Computed values

Formula  Symmetry  System  Functional  Remark  Result
La2Cu2GeSn  P-6m2, no. 187  -  r²SCAN  -  density of states within about 0.2 eV of the Fermi level 0.376 states/eV per atom; Drude plasma energy (in the basal plane) 2.448 eV; resistivity times mean free path, ρλ (in the basal plane) 42.52 10⁻¹⁶ Ω m²
Cu2VTeS3  Cm, no. 8  -0.75% biaxial strain in the (001) plane  revTPSS  -  density of states within about 0.2 eV of the Fermi level 0.564 states/eV per atom
YIr2B2C  I4/mmm  -  AM05+SOC  -  density of states within about 0.2 eV of the Fermi level 0.366 states/eV per atom
MgZrCuAg  F-43m  -  TM  -  density of states within about 0.2 eV of the Fermi level 0.469 states/eV per atom; mean Fermi velocity 4.682 10⁵ m/s
TiAlC  P4/nmm  -  GGA-PBEsol  -  density of states within about 0.2 eV of the Fermi level 0.499 states/eV per atom; shear modulus (Hill average) 35.94 GPa; Young's modulus (Hill average) 100.2 GPa; elastic constant C11 301.6 GPa; elastic constant C12 105.4 GPa; elastic constant C13 114.0 GPa
magnesium tantalum germanide (MgTaGe)  P4/nmm, no. 129  -  r2SCAN+SOC  -  density of states within about 0.2 eV of the Fermi level 0.369 states/eV per atom
nickel silicide (NiSi)  P4/nmm, no. 129  on the lattice of PdSi  HSEsol+SOC  -  density of states within about 0.2 eV of the Fermi level 0.250 states/eV per atom; mean Fermi velocity 7.373 10⁵ m/s
indium cadmium antimonide (InCdSb)  P6_3mc, no. 186  -  GGA-PBEsol  doubtful  density of states within about 0.2 eV of the Fermi level 0.509 states/eV per atom